the reaction CH3C(CH)CH3* → CH3C(C)CH3* + H* on Ru(10-15) by r²SCAN+rVV10//rev-vdW-DF2 (remark: not checked against measurements) -> reaction energy with each species adsorbed separately -0.67 eV
reaction Al(CH3CH(CH2)CH3)(Cp)* → Al(Cp)* + CH3CH(CH2)CH3* on Al-terminated θ-CuAl2(001) by r²SCAN+rVV10//rev-vdW-DF2 (remark: this method puts whole depositions too far uphill; a bond is so stretched that an adsorbate may be little more than its pieces) -> reaction energy with each species adsorbed separately 0.04 eV
hydrogen loss from adsorbed SiHF₃ (SiHF₃* → SiF₃* + H*) on the Si/Ti-terminated C54-TiSi₂(131) slab with bulk axes a < b < c by r²SCAN+rVV10//rev-vdW-DF2 (remark: not checked against measurements) -> reaction energy with each species adsorbed separately -0.29 eV
the reaction Mo(OH)Cl4* → MoCl4* + OH* on Si-terminated tetragonal MoSi2(112) by RPBE//rev-vdW-DF2 (remark: this method puts whole depositions too far uphill) -> reaction energy with each species adsorbed separately -0.45 eV
SiClI₃* → SiClI₂* + I* on the Si-terminated NiSi₂(111) surface by r²SCAN+rVV10//rev-vdW-DF2 (remark: not checked against measurements) -> reaction energy with each species adsorbed separately -1.40 eV
bare molybdenum(110), reaction Mo(CO)6 → Mo(CO)5* + CO* at a full inhibitor layer of trimethylamine (bound by NMe3 → C3H8N* + ½ H2; 3.3 per nm²), 1.54 nm² surface unit cell by optB88-vdW//r²SCAN+rVV10 (remark: not checked against measurements) -> energy of the adsorbed products relative to the separated reactants -1.98 eV
surface reaction CHCCHCC_ads → CHCC_ads + CHC_ads at the Al/Co-terminated (110) surface of CoAl by rev-vdW-DF2 (remark: not checked against measurements) -> reaction energy with each species adsorbed separately 0.85 eV
dissociation of adsorbed CHNH to adsorbed CH and NH on N-terminated ε-TaN(10-11) by r²SCAN+rVV10//rev-vdW-DF2 (remark: not checked against measurements) -> reaction energy with each species adsorbed separately -0.86 eV
dissociation of adsorbed SiH₂F into adsorbed SiH₂ and F on the Si/Ti-terminated Ti₅Si₃(0001) surface by rev-vdW-DF2 (remark: not checked against measurements; the program warned about an electronic state) -> reaction energy with each species adsorbed separately -0.76 eV
W(CH)(ads) → W(ads) + CH(ads) on W(110) by optB88-vdW//rev-vdW-DF2 (remark: this method puts whole depositions too far uphill) -> reaction energy with each species adsorbed separately -0.38 eV
Ir(111) with 1.0 Br/nm² on the terrace, etch step *IrBr + *Br → IrBr2(g) (the Ir is an adatom, and takes Br from the terrace), surface unit cell of 1.02 nm² by RPBE//r²SCAN+rVV10 (remark: not checked against measurements) -> surface reaction energy before product desorption 0.12 eV
reaction CF3C(O)2CHC(CF3)O* → hfac* + O* on Cu(111), hfac: hexafluoroacetylacetonate by RPBE//rev-vdW-DF2 (remark: not checked against measurements) -> reaction energy with each species adsorbed separately -0.34 eV
the reaction Mo(N(CH3)2)* → Mo(CH3NCH2)* + H* on Mo/N-terminated β-Mo2N(001) by RPBE//rev-vdW-DF2 (remark: this method puts whole depositions too far uphill) -> reaction energy with each species adsorbed separately 0.14 eV
Al(CH₃)BrCl* → Al(CH₃)Br* + Cl* on the Al-terminated Al₃Ta(110) surface by RPBE//rev-vdW-DF2 (remark: this method puts whole depositions too far uphill) -> reaction energy with each species adsorbed separately 0.37 eV
clean Si(001)-(2×1), reaction GaCl3(g) → GaCl2* + Cl* (dissociative adsorption; the two halves go to the two atoms of one dimer) at whichever two nearby dimer atoms give the lowest path (bare Si and bare Si), surface cell area 2.36 nm² by HSE06-D3(BJ)//r²SCAN+rVV10 (remark: not checked against measurements) -> product energy referenced to the separated reactants -3.06 eV
CH(ads) → C(ads) + H(ads) on Rh(111) covered with 6.0 I atoms nm⁻², 1.01 nm² surface supercell by optB88-vdW//rev-vdW-DF2 (remark: not checked against measurements) -> reaction energy with each species adsorbed separately 0.76 eV
dissociation of adsorbed HCO into adsorbed CH and O on the N/Ti-terminated TiN(100) surface by rev-vdW-DF2 (remark: not checked against measurements) -> reaction energy with each species adsorbed separately 0.01 eV
elementary step SiI₂OH* + * → SiI₂* + OH* on Si-terminated Mo₃Si(110) by optB88-vdW//rev-vdW-DF2 (remark: not checked against measurements) -> reaction energy with each species adsorbed separately 0.42 eV
OH-terminated amorphous Al₂O₃ (7.2 OH nm⁻²), reaction O-H* + BCl3 → O-BCl2* + HCl, 1.11 nm² surface unit cell by rev-vdW-DF2//r²SCAN+rVV10 (remark: not checked against measurements; one patch of a glass that a learned potential made; the slab has a lower form) -> overall energy change from isolated reactants to isolated products (with annealing of the surface) -1.08 eV
dissociation of adsorbed CH₃C(CH₂)CH₂ into adsorbed CH₃C(CH)CH₂ and H on the Al/Sc-terminated Al₃Sc(111) surface by optB88-vdW//rev-vdW-DF2 (remark: not checked against measurements) -> reaction energy with each species adsorbed separately -0.26 eV
CH₃C(CH₃)CH₃(a) → CH₃C(CH₂)CH₃(a) + H(a) on the Si-terminated (112) face of the tetragonal polymorph of WSi₂ by r²SCAN+rVV10//rev-vdW-DF2 (remark: not checked against measurements) -> reaction energy with each species adsorbed separately 0.17 eV
hydroxylated low-cristobalite SiO₂(101) with 4.9 non-geminal silanols per nm², etch step (*CH2)(*O)2SiF + CH3F(g) → (*O)2SiF2 + *CH2(CH3) (CH3F breaking the Si-C back bond; CH2 in place of one of the site's O neighbours), surface unit cell of 1.63 nm² by RPBE//r²SCAN+rVV10 (remark: not checked against measurements; the product probably lies well above its usual form) -> energy of reaction, separated reactants to product 0.01 eV
elementary step CH₃N(C)CH₂CN(CH₂)CH₃* + O* → CH₃N(C)CH₂CN(CH)CH₃* + OH* on Ni(111) by optB88-vdW//rev-vdW-DF2 (remark: not checked against measurements) -> reaction energy with each species adsorbed separately 0.23 eV
the reaction SiCl* + H* → HCl* + Si* on Si-terminated TiSi(210) (axes b < c < a) by RPBE//rev-vdW-DF2 (remark: not checked against measurements) -> reaction energy with each species adsorbed separately 0.80 eV